Calculated properties

Calculations on tetragonal Al2S4Zn (space group #121) with r²SCAN yield a magnetic moment of 0.00 Bohr magnetons per atom.
With r²SCAN, we obtain for monoclinic CrHo2O6 (space group #15) (remark: 4f moments left out) a magnetic moment of 0.00 Bohr magnetons per atom.
With r²SCAN, we obtain for trigonal Bi2Li3Tb (space group #164) (remark: 4f moments left out) a magnetic moment of 0.00 Bohr magnetons per atom.
Calculations on orthorhombic GaMg (space group #63) with r²SCAN yield a magnetic moment of 0.00 Bohr magnetons per atom.
With r²SCAN, we obtain for orthorhombic ReRh2 (space group #63) a magnetic moment of 0.00 Bohr magnetons per atom.
Calculations on CsSnCl3 (space group R3c) with r²SCAN yield a magnetic moment of 0.00 Bohr magnetons per atom.
With PBEsol, we obtain for hexagonal MgNNi (space group #187) a magnetic moment of 0.00 Bohr magnetons per atom.
Calculations on tetragonal HgPt5Si (space group #123) with r²SCAN yield a magnetic moment of 0.00 Bohr magnetons per atom.
With r²SCAN, we obtain for rhombohedral BaH2S2 (space group #166) a magnetic moment of 0.00 Bohr magnetons per atom.
With r²SCAN, we obtain for rhombohedral ClMg2P (space group #166) a magnetic moment of 0.00 Bohr magnetons per atom.
With PBE, we obtain for Mg3Sn (space group I4/mmm) a magnetic moment of 0.00 Bohr magnetons per atom.
Calculations on orthorhombic Dy2Ga3Pt4 (space group #64) with r²SCAN (remark: 4f moments left out) yield a magnetic moment of 0.00 Bohr magnetons per atom.
With r2SCAN+rVV10, we obtain for LiBiSb2 (space group P4/nmm) a magnetic moment of 0.00 Bohr magnetons per atom.
Calculations on tetragonal MoPd4 (space group #87) with r²SCAN yield a magnetic moment of 0.00 Bohr magnetons per atom.
Calculations on cubic Ag3TaTe4 (space group #215) with HSE06 yield a magnetic moment of 0.00 Bohr magnetons per atom.
Calculations on rhombohedral GaIr3La2 (space group #166) with r²SCAN yield a magnetic moment of 0.00 Bohr magnetons per atom.